crystal; case; method; remark; result
the reaction Al(iPr-amd)(C2H5)2* → Al(C2H5)2* + iPr-amd* on Al/Ni-terminated NiAl(110); iPr-amd: N,N'-diisopropylacetamidinate; harmonic transition-state theory on RPBE//rev-vdW-DF2; "a much lower path may exist; DFT didn't follow the whole path; the reactant is unbound in this method, so this means little"; "lg(k_fwd/s⁻¹) at 200 °C -14.2; lg(k_fwd/s⁻¹) at 300 °C -10.0; lg(k_fwd/s⁻¹) at 400 °C -7.1"
elementary step SiBrI* + * → SiBr* + I* on C54-TiSi₂(111) with Si termination; -; harmonic transition-state theory on RPBE//rev-vdW-DF2; no saddle, as the path falls straight to the products; "lg(k_fwd/s⁻¹) at 200 °C 7.6; lg(k_fwd/s⁻¹) at 300 °C 8.5; lg(k_fwd/s⁻¹) at 400 °C 9.2; base-10 logarithm of the per-site reverse rate constant in s⁻¹ at 300 °C and unit coverages 8.0"
the reaction RuCp(CO)2* → RuCp(CO)* + CO* on Ru(0001); -; harmonic transition-state theory on r2SCAN+rVV10//rev-vdW-DF2; the same calculation in rev-vdW-DF2 missed its lab check on barriers; "lg(k_fwd/s⁻¹) at 200 °C 9.5; lg(k_fwd/s⁻¹) at 300 °C 10.1; lg(k_fwd/s⁻¹) at 400 °C 10.6; base-10 logarithm of the per-site reverse rate constant in s⁻¹ at 300 °C and unit coverages 8.6"
splitting of chemisorbed or physisorbed CHCHCHCC into CHCHCH* + C2* on aluminum-terminated θ-CuAl₂(001); -; harmonic transition-state theory on r2SCAN+rVV10//rev-vdW-DF2; the same calculation in rev-vdW-DF2 missed its lab check on barriers; "lg(k_fwd/s⁻¹) at 200 °C 3.1; lg(k_fwd/s⁻¹) at 300 °C 4.9; lg(k_fwd/s⁻¹) at 400 °C 6.2; base-10 logarithm of the per-site reverse rate constant in s⁻¹ at 300 °C and unit coverages 8.2"
scission of CH₂OH* into CHOH* and H* on Si-terminated MnP-type RhSi(011) (cell axes ordered b < a < c); -; harmonic transition-state theory on optB88-vdW//rev-vdW-DF2; the same calculation in rev-vdW-DF2 missed its lab check on barriers; "lg(k_fwd/s⁻¹) at 200 °C 4.6; lg(k_fwd/s⁻¹) at 300 °C 6.0; lg(k_fwd/s⁻¹) at 400 °C 7.0; base-10 logarithm of the per-site reverse rate constant in s⁻¹ at 300 °C and unit coverages 9.4"
cleavage of hydrogen from surface-bound AlH₂(CH₃), with AlH(CH₃) and H both staying adsorbed, on RuAl(100) terminated by aluminum; -; harmonic transition-state theory on rev-vdW-DF2; "this method missed its lab check on barriers; the saddle has no imaginary mode on a rigid slab"; "lg(k_fwd/s⁻¹) at 200 °C 1.4; lg(k_fwd/s⁻¹) at 300 °C 3.4; lg(k_fwd/s⁻¹) at 400 °C 4.9; base-10 logarithm of the per-site reverse rate constant in s⁻¹ at 300 °C and unit coverages 10.0; base-10 logarithm of the reactive sticking coefficient at 300 °C 0.0"
the reaction SiCH3* → CH3* + Si* on Si-terminated TaSi2(10-12); -; harmonic transition-state theory on RPBE//rev-vdW-DF2; -; "lg(k_fwd/s⁻¹) at 200 °C -4.5; lg(k_fwd/s⁻¹) at 300 °C -1.6; lg(k_fwd/s⁻¹) at 400 °C 0.6; base-10 logarithm of the per-site reverse rate constant in s⁻¹ at 300 °C and unit coverages 2.4"
formation of MoF₃* and N* from MoNF₃* on the Mo/N-terminated β-Mo₂N(001) slab; -; harmonic transition-state theory on rev-vdW-DF2; this method missed its lab check on barriers; "lg(k_fwd/s⁻¹) at 200 °C -6.7; lg(k_fwd/s⁻¹) at 300 °C -3.1; lg(k_fwd/s⁻¹) at 400 °C -0.6; base-10 logarithm of the per-site reverse rate constant in s⁻¹ at 300 °C and unit coverages 0.2"
CHC(C)O* fragmentation step giving CCO* + CH* on an Mo(110) slab; -; harmonic transition-state theory on rev-vdW-DF2; this method missed its lab check on barriers; "lg(k_fwd/s⁻¹) at 200 °C 7.9; lg(k_fwd/s⁻¹) at 300 °C 8.9; lg(k_fwd/s⁻¹) at 400 °C 9.5; base-10 logarithm of the per-site reverse rate constant in s⁻¹ at 300 °C and unit coverages 0.8"
reaction Rh(cod)* → Rh* + cod* on Rh(111); cod: 1,5-cyclooctadiene; harmonic transition-state theory on rev-vdW-DF2; "this method missed its lab check on barriers; a much lower path may exist; DFT didn't follow the whole path"; "lg(k_fwd/s⁻¹) at 200 °C -2.6; lg(k_fwd/s⁻¹) at 300 °C 0.0; lg(k_fwd/s⁻¹) at 400 °C 1.8; base-10 logarithm of the per-site reverse rate constant in s⁻¹ at 300 °C and unit coverages 8.2"
the reaction NH3* + O* → NH2* + OH* on Co/Si-terminated CoSi2(110); -; harmonic transition-state theory on r2SCAN+rVV10//rev-vdW-DF2; "the same calculation in rev-vdW-DF2 missed its lab check on barriers; the saddle has no imaginary mode on a rigid slab"; "log10 k_fwd (s⁻¹ per site, unit coverages) at 200 °C 5.1; log10 k_fwd (s⁻¹ per site, unit coverages) at 300 °C 6.4; log10 k_fwd (s⁻¹ per site, unit coverages) at 400 °C 7.3; base-10 logarithm of the per-site reverse rate constant in s⁻¹ at 300 °C and unit coverages 8.5"
reaction RuCl* → Ru* + Cl* on Ru/Si-terminated CsCl-type RuSi(110); -; harmonic transition-state theory on r2SCAN+rVV10//rev-vdW-DF2; the same calculation in rev-vdW-DF2 missed its lab check on barriers; "lg(k_fwd/s⁻¹) at 200 °C 4.7; lg(k_fwd/s⁻¹) at 300 °C 6.1; lg(k_fwd/s⁻¹) at 400 °C 7.0; base-10 logarithm of the per-site reverse rate constant in s⁻¹ at 300 °C and unit coverages 12.0"
the reaction ZnCl* + H* → Zn* + HCl* on Cu(111); -; harmonic transition-state theory on rev-vdW-DF2; this method missed its lab check on barriers; "log10 k_fwd (s⁻¹ per site, unit coverages) at 200 °C -1.0; log10 k_fwd (s⁻¹ per site, unit coverages) at 300 °C 1.6; log10 k_fwd (s⁻¹ per site, unit coverages) at 400 °C 3.4; base-10 logarithm of the per-site reverse rate constant in s⁻¹ at 300 °C and unit coverages 11.1"
loss of one F atom from adsorbed TiH(NH)F to the N/Ti-terminated TiN(100) surface, leaving TiH(NH)* and F*; -; harmonic transition-state theory on rev-vdW-DF2; this method missed its lab check on barriers; "lg(k_fwd/s⁻¹) at 200 °C -6.8; lg(k_fwd/s⁻¹) at 300 °C -3.4; lg(k_fwd/s⁻¹) at 400 °C -1.0; base-10 logarithm of the per-site reverse rate constant in s⁻¹ at 300 °C and unit coverages 7.2"
the reaction SiCl2CH3* → SiClCH3* + Cl* on Si-terminated Mo3Si(110); -; harmonic transition-state theory on RPBE//rev-vdW-DF2; -; "lg(k_fwd/s⁻¹) at 200 °C 8.6; lg(k_fwd/s⁻¹) at 300 °C 9.3; lg(k_fwd/s⁻¹) at 400 °C 9.9; base-10 logarithm of the per-site reverse rate constant in s⁻¹ at 300 °C and unit coverages 10.0"
surface reaction ZnCl(ads) → Zn(ads) + Cl(ads) on Ni(111); -; harmonic transition-state theory on r2SCAN+rVV10//rev-vdW-DF2; the same calculation in rev-vdW-DF2 missed its lab check on barriers; "lg(k_fwd/s⁻¹) at 200 °C 10.5; lg(k_fwd/s⁻¹) at 300 °C 10.7; lg(k_fwd/s⁻¹) at 400 °C 10.9; base-10 logarithm of the per-site reverse rate constant in s⁻¹ at 300 °C and unit coverages 9.4"
the reaction cyclo[CH(O)CHCHCHCHCH]* + O* → cyclo[CCHCH(O)CHCHCH]* + OH* on Ir(211); -; harmonic transition-state theory on optB88-vdW//rev-vdW-DF2; the same calculation in rev-vdW-DF2 missed its lab check on barriers; "log10 k_fwd (s⁻¹ per site, unit coverages) at 200 °C -2.5; log10 k_fwd (s⁻¹ per site, unit coverages) at 300 °C 0.1; log10 k_fwd (s⁻¹ per site, unit coverages) at 400 °C 2.0; base-10 logarithm of the per-site reverse rate constant in s⁻¹ at 300 °C and unit coverages 4.8"
reaction Zr(CH3)(Cp)* → Zr(Cp)* + CH3* on Si-terminated ZrSi2(021) (axes c < a < b); -; harmonic transition-state theory on RPBE//rev-vdW-DF2; -; "lg(k_fwd/s⁻¹) at 200 °C 11.7; lg(k_fwd/s⁻¹) at 300 °C 12.0; lg(k_fwd/s⁻¹) at 400 °C 12.1; base-10 logarithm of the per-site reverse rate constant in s⁻¹ at 300 °C and unit coverages 1.0"
the reaction CH3CCH2* → CH2CCH2* + H* on Al/Rh-terminated RhAl(110); -; harmonic transition-state theory on optB88-vdW//rev-vdW-DF2; the same calculation in rev-vdW-DF2 missed its lab check on barriers; "lg(k_fwd/s⁻¹) at 200 °C 9.1; lg(k_fwd/s⁻¹) at 300 °C 9.8; lg(k_fwd/s⁻¹) at 400 °C 10.2; base-10 logarithm of the per-site reverse rate constant in s⁻¹ at 300 °C and unit coverages 7.9"
splitting of adsorbed Ta(NH₃)I₂ into adsorbed Ta(NH₃)I and one iodine adatom on the nitrogen-terminated (10-11) plane of epsilon-phase TaN; -; harmonic transition-state theory on rev-vdW-DF2; this method missed its lab check on barriers; "lg(k_fwd/s⁻¹) at 200 °C 12.3; lg(k_fwd/s⁻¹) at 300 °C 12.3; lg(k_fwd/s⁻¹) at 400 °C 12.4; base-10 logarithm of the per-site reverse rate constant in s⁻¹ at 300 °C and unit coverages 11.0"
the reaction Ni(dmap)* → Ni(CH3N(CH3)CH2C(CH3)O)* + H* on Ni-terminated δ-Ni2Si(100) (axes b < a < c); dmap: 1-dimethylamino-2-propoxide; harmonic transition-state theory on RPBE//rev-vdW-DF2; -; "lg(k_fwd/s⁻¹) at 200 °C 6.3; lg(k_fwd/s⁻¹) at 300 °C 7.6; lg(k_fwd/s⁻¹) at 400 °C 8.6; base-10 logarithm of the per-site reverse rate constant in s⁻¹ at 300 °C and unit coverages 9.7"
*Mo(PF₃)₃ → *Mo(PF₃)₂ + *PF₃ on the Si-terminated (112) facet of tetragonal-phase MoSi₂; -; harmonic transition-state theory on RPBE//rev-vdW-DF2; -; "lg(k_fwd/s⁻¹) at 200 °C 6.1; lg(k_fwd/s⁻¹) at 300 °C 7.5; lg(k_fwd/s⁻¹) at 400 °C 8.5; base-10 logarithm of the per-site reverse rate constant in s⁻¹ at 300 °C and unit coverages 8.0"
loss of one Cl atom from adsorbed SiCl₃CH₂CHCH₂ to the Ni/Si-terminated NiSi(111) surface, leaving SiCl₂CH₂CHCH₂* and Cl*; -; harmonic transition-state theory on rev-vdW-DF2; this method missed its lab check on barriers; "lg(k_fwd/s⁻¹) at 200 °C 4.3; lg(k_fwd/s⁻¹) at 300 °C 5.7; lg(k_fwd/s⁻¹) at 400 °C 6.7; base-10 logarithm of the per-site reverse rate constant in s⁻¹ at 300 °C and unit coverages -4.8; base-10 logarithm of the reactive sticking coefficient at 300 °C 0.0"
reaction Al(CH3CH(CH2)CH3)3* + Co(tmeda)Cl2* → Al(CH3CH(CH2)CH3)3Cl* + Co(tmeda)Cl* on Al/Co-terminated CoAl(110); tmeda: tetramethylethylenediamine; harmonic transition-state theory on optB88-vdW//rev-vdW-DF2; "the same calculation in rev-vdW-DF2 missed its lab check on barriers; only an estimate, as no saddle converged"; "log10 k_fwd (s⁻¹ per site, unit coverages) at 200 °C 8.3; log10 k_fwd (s⁻¹ per site, unit coverages) at 300 °C 8.4; log10 k_fwd (s⁻¹ per site, unit coverages) at 400 °C 8.5; base-10 logarithm of the per-site reverse rate constant in s⁻¹ at 300 °C and unit coverages 3.6"